We ran DFT-HSE06 on vacant O site near the junction of Si2N2O with the (001) surface of Si (4.0 Å into the amorphous Si2N2O from interface 1, at a site bonded to 2 Si) (remark: one site in one model; one charge is only metastable; this method missed its lab check) and found that its transition level above valence band of amorphous Si2N2O (+1/0) is 0.44 eV and its transition level below conduction band of amorphous Si2N2O (+1/0) is 4.57 eV.